Calculated properties

Formula & Case & Theory & Remark & Binding energy E_b referenced to an isolated O atom, positive for a bound state, with the defect charge unchanged at -1 [eV] \\
\hline
a Si dangling bond (backed by three O) with added O near the interface of SiO2 on Si0.75Ge0.25(110) strained to Si & 4.3 Å into the amorphous SiO2 from interface 2 & r2SCAN meta-GGA & one site in one model; a lower electronic state wasn't relaxed; the site was built around H, so may be tight; a lower structure may be missing; not checked against measurements & 7.11 \\